Calculated properties

compound	system	method	remark	Cu 2p3/2 relative binding energy (substrate line set to zero) [eV]
pristine Cu2O(111)	surface Cu atom (bonded to 2 O; 0.7 Å below the adsorbate-free surface's top heavy atom) beside reacted SiHMe3 (split into C3H9Si (on O) and OH (with O from the slab, with no bond to the surface)), coverage 0.81 per nm²	HSE06 ΔSCF on r²SCAN+rVV10 geometries	its lab check passed, but had no case like this; another termination may be more stable; the surface is metastable, as it has a lower form; includes a rearrangement of the slab; other products may be lower; less sure for a transition metal in a compound	0.37